First-principles data

formula	space group	system	method	remark	result
(101)-oriented alpha-cristobalite SiO2 with 4.9 Q3 Si-OH surface sites per nm²	-	band of the symmetric B-O stretch of OH bonded to B (mixed with the Si-O stretch of O bonded to B and Si; motion of the slab's own bonds; one mode per cell) at the reacting site before the step B-O-H* + HfCl4 → B-O-HfCl3* + HCl (earlier: BCl3 binds at O-H and loses Cl as HCl, then H2O replaces the grafted group's Cl with OH, releasing HCl (twice)), in-plane cell area of 1.6 nm²	rev-vdW-DF2	such values missed their lab check in r2SCAN+rVV10; less sure, as it couples to atoms that were held	harmonic wavenumber 733 cm-1
reaction tmm* → CH2C(CH)CH2* + H* on Hf/N-terminated HfN(100)	-	tmm: trimethylenemethane	optB88-vdW//rev-vdW-DF2	the same calculation in rev-vdW-DF2 missed its lab check	activation barrier from the adsorbed reactant 1.52 eV
antimony atom replacing selenium in a free-standing 1T-ZrSe2 monolayer	-	-	r2SCAN+rVV10 + SOC	such values missed their lab check	transition level above valence band (+2/+1) -0.07 eV; transition level below conduction band (+2/+1) 0.76 eV; transition level relative to the vacuum level (+2/+1) -5.91 eV; transition level above valence band (+1/0) 0.15 eV; transition level below conduction band (+1/0) 0.54 eV; transition level relative to the vacuum level (+1/0) -5.69 eV
MgZn3Se4	P-43m	Sr on Zn's site, an ordered alloy	HSE	-	distance from the Sr atom to its nearest neighbour, Se (charge 0) 2.86 Å; displacement of the Sr atom from the lattice site (charge 0) 0.05 Å